Calculated properties

| Formula | Symmetry | Case | Functional | Result |
|---|---|---|---|---|
| LaCuAuSn2 | P4/nmm | - | r²SCAN | Au-site field-gradient asymmetry parameter 0.00; size of the Au NMR quadrupolar coupling CQ 137 MHz; frequency of the uppermost Au NQR line 68.4 MHz |
| Ba8SbP4 | C2/m | - | r²SCAN+rVV10 | Sb-site field-gradient asymmetry parameter 0.11 |
| CoRuIr3 | C2/m | - | r²SCAN | Ru-site field-gradient asymmetry parameter 0.68 |
| Ni4IrPt4 | I4/mmm | - | r²SCAN | Ni-site field-gradient asymmetry parameter 0.39; electric field gradient Vzz at Ir 13.4 ×10²¹ V/m²; Ir-site field-gradient asymmetry parameter 0.00 |
| Sr5Ag2Ga | I4/mcm | - | r²SCAN | Ag-site field-gradient asymmetry parameter 0.56; electric field gradient Vzz at Ga 0.99 ×10²¹ V/m²; Ga-site field-gradient asymmetry parameter 0.00; size of the Ga NMR quadrupolar coupling CQ 4.10 MHz; frequency of the uppermost Ga NQR line 2.05 MHz |
| TiAu3Zn5 | P63/mcm | recoil-free γ-ray resonance absorption by gold-197 | r²SCAN | Au-site field-gradient asymmetry parameter 0.54 |
| Y2Ni2Pt5Ga | P4/mbm | - | r²SCAN | Ni-site field-gradient asymmetry parameter 0.21 |
| CoPtZn2 | P4/mmm | - | r²SCAN | Co-site field-gradient asymmetry parameter 0.12; electric field gradient Vzz at Pt 15.8 ×10²¹ V/m²; Pt-site field-gradient asymmetry parameter 0.06 |